Computed values

Compound  Space group  Method  Phonon free energy at 50 K [meV/atom]  Phonon free energy at 100 K [meV/atom]  Phonon free energy at 200 K [meV/atom]  Phonon free energy at 298 K [meV/atom]  Phonon free energy at 600 K [meV/atom]  Phonon free energy at 1000 K [meV/atom]
HfTi2N  Cmmm  r2SCAN meta-GGA  55  53  42  23  -75  -262
cesium chromate (Cs2CrO4)  Pnma  r2SCAN meta-GGA  57  51  30  1  -127  -351
rhombohedral Sb2Se3  R-3m  r²SCAN+rVV10  18  11  -19  -60  -230  -516
H-LaBO3  P21/m  r2SCAN meta-GGA  89  87  78  61  -22  -183
RbZrS2F  P21/m  r²SCAN+rVV10  36  32  13  -16  -147  -379
aluminum selenite (Al2(SeO3)3)  P63/m  r2SCAN meta-GGA  78  77  69  54  -24  -182
Na2HgO2  I4/mmm  r2SCAN meta-GGA  45  42  26  1  -116  -329
GdPdP  P63/mmc  r2SCAN meta-GGA  28  24  2  -31  -175  -426
Ge8Se7S  P-1  r²SCAN+rVV10  25  20  -4  -39  -190  -449
A-site-ordered spinel CuGaCr4S8  -  r2SCAN meta-GGA  46  45  33  13  -90  -286
ZnGaCrO4  Imma  r²SCAN+U  72  71  64  51  -25  -180
hexagonal-diamond Ge  P63/mmc  r2SCAN meta-GGA  35  32  14  -13  -140  -367
Ba2TaWO6  Fm-3m  r²SCAN+U  56  54  42  21  -80  -271
Fe3GaGe2  P6/mmm  r2SCAN meta-GGA  37  35  20  -5  -124  -340
monazite-type plutonium(III) phosphate  -  r2SCAN meta-GGA  84  83  73  56  -27  -188
Er2B2O5Cl2  Pbam  r2SCAN meta-GGA  82  79  66  46  -50  -228